Computed values

According to DFT-r2SCAN, PtRhF6 in P-1 has a Pt-projected mean phonon frequency of 159 cm-1, a Rh-projected mean phonon frequency of 254 cm-1 and a F-projected mean phonon frequency of 333 cm-1. In the lab, MgMnSi2O6 (kanoite, P21/c) shows a refractive index of 1.715 (at 589 nm, least principal value, natural, Mn1.02Mg0.88Fe0.10). At the DFT-HSE06 level, MgMnSi2O6 in C2/c shows an optical dielectric constant of 2.79, an optical refractive index of 1.67, a birefringence magnitude of 0.008, an electronic zero-frequency reflectivity R(0) of 0.063 and an electronic polarizability αe of 10.2 Å³ per formula unit.